An isolated [110] wire in vacuum, 1.97 nm in diameter, of NiSi2 (Fm-3m, No. 225) (89-atom Ni30Si59 repeat unit) was studied in PBEsol on rescaled r²SCAN geometries (remark: not checked against measurements), where its per-atom excess energy E_exc vs. bulk (0 K, extra atoms vs. Ni metal) equals 0.251 eV per atom and its nominal-area surface energy γ (0 K, excess atoms at the chemical potential of bulk Ni metal) equals 1.52 J/m2.
A W atom (bonded to 2 O at 1.98 to 2.13 Å and 7 W at 2.70 to 3.27 Å; in the electrode's outer plane that the polarization points away from) in a stack of o-phase Hf0.5Zr0.5O2 with W(001) top and bottom electrodes and 6.0 added O per nm² was studied in r²SCAN ΔSCF (remark: atoms' shifts narrowly missed their lab check; one small model of the interface; the stack has a lower, rebuilt form), where its W 4f7/2 binding energy relative to the Fermi level, calibrated to one measured line equals 31.63 eV and its W 4f core-level shift relative to the mean binding energy inside the electrode equals 0.65 eV.
An O atom (bonded to 2 In, 1 Ga and 1 Zn; 3.52 Å from the defect) at interstitial H (charge +1; as a hydroxyl; nearest metals In at 2.5 Å, In at 2.7 Å, Ga at 3.0 Å, In at 3.2 Å and In at 3.3 Å) in amorphous In-Ga-Zn-O (In:Ga:Zn = 1:4:1) was studied in HSE06 on r²SCAN geometries (remark: such values missed their lab check; a learned potential made the glass), where its ¹⁷O QCC (C_Q) equals -3.69 MHz.
the oxidation of the Si-Si bond in the silicon cluster model Si(OH)3-SiH3 by H2O2 in aqueous solution (1 mol L⁻¹ etchant, stepwise oxidation mechanism, no extra explicit waters) was studied in LC-ωPBE-D3(BJ)/SMD//B3LYP-D4 (remark: this method missed its lab check), where its free energy of the pre-reaction complex with respect to the isolated reactants at 25 °C equals 23.3 kJ mol⁻¹, its ΔG‡(TS1) vs. separated reactants (Si–O formation + H transfer, 25 °C) equals 126.5 kJ mol⁻¹, its Gibbs free energy of the intermediate (adduct) relative to the separated reactants at 25 °C equals 85.7 kJ mol⁻¹, its Gibbs energy at 25 °C of the second activated complex (formation of Si–O, scission of Si–Si and O–O, transfer of hydrogen) taking the separated reactants as zero equals 125.2 kJ mol⁻¹ and its Gibbs free energy of the product complex relative to the separated reactants at 25 °C equals -525.6 kJ mol⁻¹.
Niobium at an interstitial site in Si (charge +2, spin 3/2, about Td symmetry, nucleus: Si with 4 Si at 2.35 to 2.36 Å, 5.96 Å from the atom with the most spin, mean of 12 alike) was studied in PBEsol on HSE06 geometries (remark: sensitive to the k-mesh; the isotropic part lacks core polarization), where its ²⁹Si Fermi contact term equals -2.13 MHz and its axial spin-dipolar term b of the ²⁹Si A-tensor (A∥ = a_iso + 2b) equals -0.42 MHz.
gas-phase abstraction from AlF3 by CH3 to form AlF2 and CH3F was studied in transition-state theory with Eckart tunneling on r²SCAN-D4//ωB97X-D3(BJ), where its log10 of the high-pressure-limit rate constant (cm³ molecule⁻¹ s⁻¹) at 100 °C equals -37.3, its log10 of the high-pressure-limit rate constant (cm³ molecule⁻¹ s⁻¹) at 200 °C equals -32.0, its log10 of the high-pressure-limit rate constant (cm³ molecule⁻¹ s⁻¹) at 300 °C equals -28.5 and its log10 of the high-pressure-limit rate constant (cm³ molecule⁻¹ s⁻¹) at 400 °C equals -26.0.
Within rev-vdW-DF2, Rh 3-atom cluster on α-cristobalite SiO2(101) with 4.9 Cl per square nanometre (non-reacted adsorption configuration) (remark: the same calculation in r2SCAN+rVV10 missed its lab check; rests on an intact structure that is metastable against reacting with the surface; the flat form may be barely stable, or a saddle; the heaped form may be barely stable, or a saddle) is found to have an energy of the heaped or upright form less the flat-lying form of -0.05 eV.
Within r²SCAN+rVV10, a wurtzite Al0.75Sc0.25N(0001) film sandwiched between N-terminated TaN(111) electrodes under short-circuit conditions (monodomain layer 8 cation planes thick, lower-fraction cation ordered into zigzag chains, abrupt junctions, B1-phase TaN strained to be commensurate with the layer, plane index rising toward the interface P points to) (remark: not checked against measurements; an electrode reconstructed) is found to have an out-of-plane polar displacement of cations relative to anions in cation layer 7 of 0.55 Å and an out-of-plane polar displacement of cations relative to anions in cation layer 8 of 0.56 Å.
Within r²SCAN+rVV10//rev-vdW-DF2, the reaction CH3CH2CH2CH* → CH3CH2CH2C* + H* on W(110) (remark: the same calculation in rev-vdW-DF2 missed its lab check) is found to have a reaction barrier measured from the adsorbed reactant of 0.22 eV.
Within ωB97M-V//PBE0-D3(BJ), the gas-phase reaction BH2F → BH + HF (remark: not checked against measurements; the saddle lies below the separated products) is found to have a one-step activation enthalpy at 298 K of 474.2 kJ mol⁻¹, a GTS − G_reactants at 298 K and 1 bar, single step of 470 kJ mol⁻¹, a GTS − G_reactants at 500 K and 1 bar, single step of 467 kJ mol⁻¹ and a GTS − G_reactants at 700 K and 1 bar, single step of 463 kJ mol⁻¹.
the rupture of the Si–N linkage of the Si(OH)2-NH moiety in a ring-shaped silicon nitride model cluster, Si(OH)2NH(SiH2NH), by HF in water (3 more waters included explicitly, 1 mol dm⁻³ etchant, proceeds directly with no adduct) was studied in ωB97M-V/C-PCM//B3LYP-D4 (remark: this method missed its lab check), where its free energy of the pre-reaction complex with respect to the isolated reactants at 25 °C equals 10.0 kJ mol⁻¹, its Gibbs energy of activation Δ‡G at 25 °C referenced to the separated reactants (Si–F bond making, Si–N bond breaking) equals 26.3 kJ mol⁻¹ and its Gibbs free energy of the product complex relative to the separated reactants at 25 °C equals -109.3 kJ mol⁻¹.
Within one-shot HSE06 on r²SCAN+rVV10 orbitals and geometries, a substrate-free HfO2 film 6 cation layers thick, cut parallel to the (001) plane of the tetragonal P42/nmc crystal (top and bottom surfaces each with 2 HF added per 25 Å², Miller indices of the 3.6 × 3.6 × 5.2 Å cell) (remark: not checked against measurements; it may have no barrier to the lower form; sensitive to the arrangement of H; only metastable) is found to have an IP − IP_bare (each from the bulk valence band edge and averaged over both faces) of -0.40 eV.
B(CH3)3 + HCOOH → B(CH3)2(OCHO) + CH4 (gas-phase protonolysis) was studied in ωB97X-D3(BJ), where its B-O distance (new bond, first product) equals 1.40 Å, its Mayer bond index for the B-O bond formed in the first product equals 1.18, its net atomic charge of B in the first product by Hirshfeld partitioning equals 0.25 e, its r(H–C) for the bond formed in the second product equals 1.10 Å and its Mayer bond order between the newly bonded H and C atoms in the second product equals 1.00.
Within LDA, In-doped wurtzite AlN with In on 16.7% of cation sites (film orientation (0001), +1% biaxial strain, Al40In8N48 simulation cell, one quasi-random structure) (remark: not checked against measurements) is found to have an open-circuit longitudinal sound velocity along the c axis of 9.26 km/s.
Within r²SCAN+rVV10 on rescaled rev-vdW-DF2 geometries, out-diffusion of oxygen at the (110) face of rhodium (1.6 at./nm² of O, subsurface-to-surface migration between the most stable sites, starting depth up to 2.15 Å) is found to have an overall electronic energy barrier (w/o ZPVE) of 0.63 eV.
A Ga atom (bonded to 5 O; to 4 O without the defect; 2.51 Å from the defect) at interstitial H (charge -1; as a hydroxyl; nearest metals Zn at 2.1 Å, Ga at 2.3 Å, Ga at 2.5 Å, In at 2.9 Å and In at 3.2 Å) in amorphous InGaZnO4 (cooled at 270 K/ps) was studied in LAK on r²SCAN geometries (remark: such values missed their lab check; a learned potential made the glass; metals trap two of the electrons, and in HSE06 such forms are almost never as stable as charge +1; includes a lasting rearrangement of the glass), where its ⁷¹Ga quadrupole coupling C_Q (eQV_zz/h) equals -16.9 MHz.
Within rev-vdW-DF2, CH3CH2CH3_ads on nickel (111) is found to have a C-C bond length of the adsorbed species of 1.52 Å.
the unimolecular decomposition of the free RhF5 cation to F + RhF4⁺ was studied in ωB97M-V//ωB97X-D3(BJ) (remark: not checked against measurements; a ground state's spin is unsure), where its energy change on dissociation at 0 K equals 0.76 eV.
An antimony dopant on an aluminum site in sapphire (Al2O3) (charge -3, spin 1/2, about C1 symmetry, nucleus: O with 3 Al at 1.80 to 1.86 Å and 1 Sb at 2.12 Å, 2.12 Å from the atom with the most spin) was studied in PBEsol on HSE06 geometries (remark: this charge is never the stable one), where its ¹⁷O isotropic hyperfine coupling constant equals -59.4 MHz, its electron–nuclear dipolar coupling constant T for ¹⁷O (A∥ = A_iso + 2T) equals -10.1 MHz, its quadrupolar coupling constant χ of oxygen-17 equals -1.65 MHz and its local spin population from Voronoi analysis equals 0.077 electrons.
Within r²SCAN-D4/SMD//B3LYP-D4 with no outer waters, the aqueous conversion of [Bi(NH3)(H2O)7]³⁺ (dodecahedral, singlet) to [Bi(NH3)(H2O)6]³⁺ (pentagonal bipyramidal, singlet) (H₂O(l) used to balance the equation) (remark: not checked against measurements) is found to have a ΔG° at 25 °C of 9.6 kJ mol⁻¹.
Within r²SCAN+rVV10, one He atom on freestanding N-doped porous graphene (one C₆ ring removed, N substituting for the 6 rim atoms) (TS geometry for crossing the membrane) is found to have a wavenumber of the guest's highest vibration in the harmonic approximation (sheet immobilised) of 211 cm-1, an ω_harm of the guest (2nd highest mode, fixed sheet) of 185 cm-1 and a magnitude of the imaginary frequency along the path for a fixed sheet of 116 cm-1.
Within B2GP-PLYP-D3(BJ)//ωB97X-D3(BJ), the gas-phase dissociative ionization e⁻ + AlMe2 → AlMe + CH3⁺ + 2 e⁻ (remark: not checked against measurements) is found to have a thermochemical threshold at 0 K of 11.63 eV.
Within r²SCAN+rVV10//rev-vdW-DF2, PO* on mixed Ru/Si-terminated RuSi(110) (CsCl structure) (remark: the same calculation in rev-vdW-DF2 missed its lab check) is found to have a formation energy taking H2O(g), PH3(g) and H2(g) as reference states of -0.85 eV.
the reaction Ru(C2H5)Cp(CO)2* → Ru(cyclo[CCHCHCHCH])(C2H5)(CO)2* + H* on Ru(0001) precovered with 3.1 C2H5 per nm² (1.59 nm² surface supercell) was studied in harmonic transition-state theory on optB88-vdW//rev-vdW-DF2 (remark: the same calculation in rev-vdW-DF2 missed its lab check on clean surfaces' barriers; may be too fast, as any rise to the separated fragments isn't counted), where its log10(k1/s⁻¹), forward step, T = 200 °C equals 7.2, its log10(k1/s⁻¹), forward step, T = 300 °C equals 8.2, its log10(k1/s⁻¹), forward step, T = 400 °C equals 8.9 and its log10 of the reactive sticking coefficient at 300 °C, neglecting site blocking by the layer equals 0.0.